Simulation summary

| compound | case | functional | remark | result |
|---|---|---|---|---|
| Cl-terminated Si(110) | reaction AsH3(g) + Cl* → AsH2* + HCl(g) (exchange with a surface group; the two bonds swap partners) at a surface Si atom, 1.25 nm² cell | HSE06-D3(BJ)//r2SCAN+rVV10 with a CCSD(T) cluster correction | not checked against measurements; includes the strain of a crowded layer | adsorption energy before reaction (negative if bound) -0.18 eV; reaction energy (from the separated reactants to the separated products) 0.35 eV |
| hydroxylated (101) surface of α-cristobalite SiO₂, 4.9 OH nm⁻², all single silanols | reaction O-HfCl3* + H → O-HfCl2* + HCl (ligand's removal by a hydrogen atom; following O-H* + HfCl4 → O-HfCl3* + HCl; the grafted Hf is bonded to one O and one OH of the surface), 1.63 nm² cell | rev-vdW-DF2//r2SCAN+rVV10 | not checked against measurements | adsorption energy before reaction (negative if bound) -0.01 eV; reaction energy (from the separated reactants to the separated products) 0.71 eV; reaction energy (from the separated reactants to the separated products, at the best site found) 0.60 eV; reaction energy (from the separated reactants to the adsorbed products, before desorption) 0.14 eV; desorption energy of the gaseous product 0.57 eV |
| fluorinated monoclinic ZrO2(-111), with 18.0 F per nm² | ligand transfer F* + GaCl3 → Cl* + GaFCl2, which hands Cl to a top Zr atom (originally bonded to 5 F and 3 O), 1.33 nm² cell | RPBE//r2SCAN+rVV10 | not checked against measurements; the starting site has a lower form; the surface is metastable, as it has a lower form | adsorption energy before reaction (negative if bound) 0.36 eV |
| (0001) surface of β-Si₃N₄ terminated by NH₂ (6.0 nm⁻²) and NH (6.0 nm⁻²) | etch step (*N)2(*NH)Si(CH3) + H2O(g) → (*N)2Si(CH3)(OH)···*NH2 (H2O adding across the Si-N back bond (to *NH)), 1.50 nm² cell | HSE06-D3(BJ)//r2SCAN+rVV10 with a ωB97M-V cluster correction | not checked against measurements | adsorption energy before reaction (negative if bound) -0.48 eV; reaction energy (from the separated reactants to the product) 1.16 eV |